First-principles data

1. single Pt atom on unsupported graphene with a six-carbon hole (one ring) functionalized with F, one per rim atom on all 6 rim atoms, where it lands: r2SCAN+rVV10 (remark: this method missed its lab check) out-of-plane distance from the center plane of the sheet 1.94 Å
2. crystalline InAs (F-43m) containing 6.25 Tl_In impurities per hundred In sites (1.1×10²¹ cm⁻³), periodic array of neutral dopants, at the undoped r2SCAN+rVV10 lattice, no spin-orbit coupling: LAK on r2SCAN geometries (remark: not checked against measurements) VBM energy of the doped crystal relative to the pristine VBM, after alignment at the host cores 0.034 eV, VBM spectral weight 99 %, percentage contribution of thallium to the valence band maximum (VBM) 2.1 %, doping-induced conduction band edge shift (aligned at the host cores) -0.091 eV, conduction-band-edge spectral weight after doping 98 %, CBM weight on Tl 5.2 %
3. [La(H₂O)₉]³⁺(aq) + C₄H₄O₆²⁻(aq) ⇌ [La(C₄H₄O₆)(H₂O)₇]⁺(aq) + 2 H₂O, ligand, in any protonation state: L-tartrate: PBE0-D3(BJ)/SMD//B3LYP-D4 with 12 explicit outer waters (remark: the same calculation in ωB97M-V/SMD missed its lab check; the method's mean absolute error on like measurements is 2.2 log units) log₁₀ K_bind (25 °C) 5.5
4. β-Si3N4(0001) with 6.0 NH2 and 6.0 NH per nm², reaction N-H* + WCl5 → N-WCl4* + HCl (first ligand exchange), 1.50 nm² cell: r2SCAN+rVV10 (remark: not checked against measurements) reactant adsorption energy (negative if bound) -1.57 eV, pre-desorption reaction energy, from separated reactants to adsorbed products -1.07 eV
5. InGaZnO4 (space group P2/m), Sn on Ga's site next to interstitial H, with its cations ordered, net spin 1 μB at charge +1 and 0 μB at charge 0, in a metastable form at charge 0: HSE (remark: one charge is never the lowest (negative U); the pair isn't bound at some charges; such values missed their lab check) Franck–Condon shift dFC in charge state +1, from the geometry of charge state 0 1.50 eV
6. monoclinic ZrO₂, H in an interstitial position, charge +1, C1 symmetry: PBEsol at r2SCAN's lattice H-O bond distance at the defect site 0.997 Å, H···O distance from the defect H atom to the nearest acceptor it points toward 1.887 Å
7. gaseous ZnMeI, name: iodo(methyl)zinc: ωB97X-D3(BJ) Zn Hirshfeld charge 0.46 e, Hirshfeld charge on the CH₃ ligand -0.19 e, I Hirshfeld charge -0.26 e
8. gas-phase reaction [GeCl2]2 → 2 GeCl2: a collision-limit estimate on r2SCAN-D4//PBE0-D3(BJ) (remark: not checked against measurements) log₁₀ of the upper-bound high-pressure-limit rate coefficient in s⁻¹ at 200 °C 9.7, log₁₀ of the upper-bound high-pressure-limit rate coefficient in s⁻¹ at 300 °C 11.1, log₁₀ of the upper-bound high-pressure-limit rate coefficient in s⁻¹ at 400 °C 12.1